Computed values

1. monoclinic SbSe4V (P2/m), free-standing 2D crystal, 2 ML: optB86b-vdW density of states within about 0.2 eV of the Fermi energy 0.390 states/eV per atom, maximum local spin moment 0.000 μB
2. cubic ordered CdSe0.25S0.75 (Pm-3m): MACE-MPA-0 (machine-learned potential) formation energy -0.50 eV atom⁻¹
3. (100) orthorhombic ordered Sn0.5Si0.5O2 surface (Pmn21), 5.9 Å thick layer: HSE06@PBE ionisation energy 8.90 eV
4. w-BN, neutral B vacancy defect, 48-atom supercell, N-rich conditions: revTPSS (remark: doubtful: it includes the strain energy of another functional's geometry) formation energy 5.65 eV